With r²SCAN, we obtain for potassium silver tin telluride (K2Ag2SnTe4) (Ibam) a net magnetization of 0.00 Bohr magnetons per atom.
Calculations on lithium manganese tin oxide (LiMnSn2O6) (C2/m) with r2SCAN+U yield a net magnetization of 0.00 Bohr magnetons per atom.
With r²SCAN, we obtain for calcium tungsten oxide (CaWO4) (I41/amd) a net magnetization of 0.00 Bohr magnetons per atom.
Calculations on MnSrSbAs (Imm2) with r2SCAN+rVV10 yield a net magnetization of 0.00 Bohr magnetons per atom.
With r²SCAN, we obtain for Tl2TeI6 (P21/c) a net magnetization of 0.00 Bohr magnetons per atom.
With PBE, we obtain for tantalum boride (TaB2) (R-3m) a net magnetization of 0.00 Bohr magnetons per atom.
Calculations on lanthanum tin iodide (LaSnI) (P-3m1) with r2SCAN+rVV10 yield a net magnetization of 0.00 Bohr magnetons per atom.
Calculations on silver strontium bismuth telluride (AgSrBiTe3) (Cmcm) with r2SCAN+rVV10 yield a net magnetization of 0.00 Bohr magnetons per atom.
Calculations on cesium chromium vanadium oxide (CsCrV2O7) (P2/c) with r2SCAN+U (remark: the magnetic order is undecided) yield a net magnetization of 0.27 Bohr magnetons per atom.
Calculations on intermetallic Li12Sr4La (P-6m2) with r²SCAN yield a net magnetization of 0.00 Bohr magnetons per atom.
With r²SCAN, we obtain for ZnEu2O2Cl4 (P-4m2) (remark: the magnetic order is undecided) a net magnetization of 1.33 Bohr magnetons per atom.
With HSEsol, we obtain for strontium silver phosphide (SrAgP) (P63/mmc) a net magnetization of 0.00 Bohr magnetons per atom.
With PBE, we obtain for intermetallic LuZr3 (Pm-3m) a net magnetization of 0.00 Bohr magnetons per atom.
Calculations on Hg3Cd (Fm-3m) with r²SCAN yield a net magnetization of 0.00 Bohr magnetons per atom.
With r²SCAN, we obtain for NiTeSe (P3m1) a net magnetization of 0.00 Bohr magnetons per atom.
With r²SCAN, we obtain for potassium iron arsenide (KFe2As2) (I4/mmm) a net magnetization of 0.00 Bohr magnetons per atom.